Calculated properties

Q: What does HSE06 ΔSCF on r2SCAN+rVV10 geometries give for an As atom (bonded to 3 H, and to Hf of the surface) of intact adsorbed AsH3 on clean (001)-oriented monoclinic HfO₂ surface (coverage 0.95 × 10¹⁴ cm⁻²) (remark: its lab check passed, but had no case like this; the surface is metastable, as it has a lower form; its calibration, in a metal, may not carry over)?
A: The core-level As 3d5/2 binding energy (from the vacuum level of the adsorbate-free surface, calibrated to one measured line) is 48.85 eV.

Q: What does PBEsol ΔSCF on r2SCAN+rVV10 geometries give for a surface As atom (bonded to H and 3 In; 0.4 Å below the adsorbate-free surface's top heavy atom) beside the adsorbed product of the step H2 → H* + H* (H2 dissociates at a bond to H) on InAs(110) (clean surface) (coverage 0.64 × 10¹⁴ cm⁻²) (remark: its lab check passed, but had no case like this; its calibration, in a metal, may not carry over; the product may have lower forms)?
A: The core-level As 3d5/2 binding energy (from the vacuum level of the adsorbate-free surface, calibrated to one measured line) is 46.03 eV.